Calculated properties

We ran ωB97X-D3(BJ) on gaseous IrOF4⁻ (triplet, anion of: tetrafluorooxoiridium) and found that its E_ZPE is 0.295 eV, its lowest harmonic vibrational wavenumber is 150 cm^-1 and its highest harmonic frequency is 996 cm^-1.

We ran ωB97X-D3(BJ) on gaseous NbH4⁻ (triplet, anion of: niobium tetrahydride) and found that its E_ZPE is 0.538 eV, its lowest harmonic vibrational wavenumber is 483 cm^-1 and its highest harmonic frequency is 1632 cm^-1.

When gaseous InH3(NMe3)⁻ (doublet, in loosely held pieces, anion of: trihydrido(trimethylamine)indium) is calculated with ωB97X-D3(BJ) (remark: the ion is at best metastable), the E_ZPE is 3.727 eV.

We ran ωB97X-D3(BJ) on gaseous Ru(allyl)I(CO)2⁺ (doublet, cation of: (allyl)dicarbonyliodoruthenium) and found that its E_ZPE is 2.451 eV.

We ran ωB97X-D3(BJ) on gaseous Rh(NH2)(chd) (name: amido(1,3-cyclohexadiene)rhodium) and found that its E_ZPE is 4.130 eV.

We ran ωB97X-D3(BJ) on gaseous Hf(tBu)Cl3⁻ (doublet, anion of: (tert-butyl)trichlorohafnium) and found that its E_ZPE is 3.342 eV.

We ran ωB97X-D3(BJ) on gaseous Cu(NH2)2⁻ (singlet, anion of: diamidocopper) and found that its E_ZPE is 1.301 eV, its lowest harmonic vibrational wavenumber is 158 cm^-1 and its highest harmonic frequency is 3551 cm^-1.

We ran ωB97X-D3(BJ) on gaseous RuMe(CO)2⁻ (singlet, anion of: dicarbonyl(methyl)ruthenium) and found that its E_ZPE is 1.365 eV.